According to transition-state theory on HSE06-D3(BJ)//r²SCAN+rVV10, TaCl5 adsorbed on amorphous SiO2 surface with an OH density of 4.1 nm⁻² (1.45 nm² cell, gas at 10 Pa) (remark: not checked against measurements; one patch of a glass that a learned potential made; the slab has a lower form) has a log10 of the equilibrium fractional coverage by the intact molecule, ignoring reactions (250 °C) of -2.6.